First-principles data

We ran transition-state theory on HSE06-D3(BJ)//r²SCAN+rVV10 on the reaction OH* + OctSH → C8H17S* + H2O (OctSH = 1-octanethiol) on amorphous HfO2 with 6.7 OH per nm² (2.39 nm² cell, gas at 10 Pa) (remark: r2SCAN+rVV10 missed its lab check on sticking probabilities; a lower path may exist; one patch of a glass that a learned potential made) and found that its common logarithm of the net per-site reaction rate in s⁻¹ at 150 °C, competition from other reactions ignored is 2.6, its common logarithm of the net per-site reaction rate in s⁻¹ at 250 °C, competition from other reactions ignored is 4.2, its common logarithm of the net per-site reaction rate in s⁻¹ at 350 °C, competition from other reactions ignored is 4.2 and its common logarithm of the net per-site reaction rate in s⁻¹ at 450 °C, competition from other reactions ignored is 4.0. When the reaction C2H5S* + H2O → EtSH + OH* at a full inhibitor layer of ethanethiol (bound by EtSH → C2H5S* + ½ H2; 6.1 per nm²) on clean W(110) (10 Pa gas pressure, 1.48 nm² cell) is calculated with transition-state theory on rev-vdW-DF2//r²SCAN+rVV10 (remark: r2SCAN+rVV10 missed its lab check on layers' densities and losses; the loss may only thin the layer), the common logarithm of the net per-site reaction rate in s⁻¹ at 150 °C, competition from other reactions ignored is -11.0, the common logarithm of the net per-site reaction rate in s⁻¹ at 250 °C, competition from other reactions ignored is -7.9, the common logarithm of the net per-site reaction rate in s⁻¹ at 350 °C, competition from other reactions ignored is -5.8 and the common logarithm of the net per-site reaction rate in s⁻¹ at 450 °C, competition from other reactions ignored is -4.3.